Crystal, Space group, System, Theory, Remark, Result
4H-SiC, -, "vanadium-for-silicon substitution complexed with a fluorine-for-carbon substitution, 4H polytype, charge -1, Cs symmetry, atom: the defect's F, with 1 Si and 1 V as neighbours", r²SCAN, -, on-site IFC along the stiffest principal axis (rest of the lattice fixed) 37.2 eV/Å²; middle eigenvalue of the on-site force-constant matrix with all other atoms held fixed 4.44 eV/Å²; minimum principal value of the onsite force-constant tensor Φ_ii (all other atoms clamped) 2.14 eV/Å²
cubic Y2O3, "Ia-3, cubic", "nitrogen–aluminum complex (N_{O}–Al_{Y}), charge +3, C1 symmetry, atom: the defect's Al, with 3 O and 1 N as neighbours", r²SCAN, -, on-site IFC along the stiffest principal axis (rest of the lattice fixed) 30.6 eV/Å²; middle eigenvalue of the on-site force-constant matrix with all other atoms held fixed 27.7 eV/Å²; minimum principal value of the onsite force-constant tensor Φ_ii (all other atoms clamped) 21.0 eV/Å²
c-BN, -, "hydrogen–carbon complex (H_{i}–C_{B}), charge 0, C3v symmetry, atom: the defect's H, with 1 C and 1 N as neighbours", r²SCAN, -, on-site IFC along the stiffest principal axis (rest of the lattice fixed) 27.6 eV/Å²; middle eigenvalue of the on-site force-constant matrix with all other atoms held fixed 8.74 eV/Å²; minimum principal value of the onsite force-constant tensor Φ_ii (all other atoms clamped) 8.61 eV/Å²; harmonic zero-point energy difference (H minus D) 103 meV
hexagonal La2O3, -, "silicon–aluminum complex (Si_{La}–Al_{La}), charge -1, C1 symmetry, atom: the defect's Si, with 3 O as neighbours", r²SCAN, the structure may be metastable in r2SCAN, on-site IFC along the stiffest principal axis (rest of the lattice fixed) 26.4 eV/Å²; middle eigenvalue of the on-site force-constant matrix with all other atoms held fixed 23.1 eV/Å²; minimum principal value of the onsite force-constant tensor Φ_ii (all other atoms clamped) 15.4 eV/Å²
baddeleyite (ZrO2), -, "titanium–nitrogen complex (Ti_{Zr}–N_{O}), charge +4, at a 3-fold site of O, C1 symmetry, atom: the defect's N, with 2 O and 2 Zr as neighbours", r²SCAN, -, on-site IFC along the stiffest principal axis (rest of the lattice fixed) 44.7 eV/Å²; middle eigenvalue of the on-site force-constant matrix with all other atoms held fixed 28.1 eV/Å²; minimum principal value of the onsite force-constant tensor Φ_ii (all other atoms clamped) 5.01 eV/Å²
m-HfO2, -, "zirconium–silicon complex (Zr_{Hf}–Si_{Hf}), charge -1, C1 symmetry, atom: the defect's Si, with 3 O as neighbours", r²SCAN, -, on-site IFC along the stiffest principal axis (rest of the lattice fixed) 33.2 eV/Å²; middle eigenvalue of the on-site force-constant matrix with all other atoms held fixed 25.1 eV/Å²; minimum principal value of the onsite force-constant tensor Φ_ii (all other atoms clamped) 20.3 eV/Å²
alpha-GaN, -, "fluorine–phosphorus complex (F_{i}–P_{N}), charge -1, Cs symmetry, atom: the defect's F, with 3 Ga, 3 N and 1 P as neighbours", r²SCAN, the structure may be metastable in r2SCAN, on-site IFC along the stiffest principal axis (rest of the lattice fixed) 17.0 eV/Å²; middle eigenvalue of the on-site force-constant matrix with all other atoms held fixed 15.0 eV/Å²; minimum principal value of the onsite force-constant tensor Φ_ii (all other atoms clamped) 10.1 eV/Å²